| crystal | system | theory | remark | E$_{seg}$ relative to a substitutional site in bulk Ru (negative if bound) [eV] |
|---|---|---|---|---|
| Mo at the Σ13 (31-40)[0001] symmetric tilt grain boundary in hcp Ru | substituting for Ru 0.9 Å from the boundary plane, one solute atom per 0.83 nm² | r²SCAN | this method missed its lab check | -0.16 |